First-principles data

PBEsol (partly with r²SCAN force constants) + T-matrix and Boltzmann transport gives Al_C in 4H-CSi (4H, h-site C, charge +3, 2 unpaired electrons, Al off-site, interstitial-plus-vacancy-like, no free-carrier scattering, 1×10²⁰ cm⁻³, direction-averaged) (remark: the same calculation in r2SCAN missed its lab check on dopants that give free carriers; the defect's scattering is probably a little low; leaves out scattering by the defect's spin or reorientation; from a small supercell, whose images affect the defect strongly) a lattice thermal conductivity κL at 300 K including only the force-constant perturbation of the defect of 125 W/(m K).